Calculated properties

- α-aluminum oxide, zinc–hydrogen complex (Zn(Al)–Hᵢ), q = +2, S = 1, approximate C1 symmetry: HSE06 net spin on all the Al atoms -0.04 electrons, net spin on all the H atoms 0.00 electrons, net spin on all the O atoms 2.04 electrons, net spin on all the Zn atoms 0.00 electrons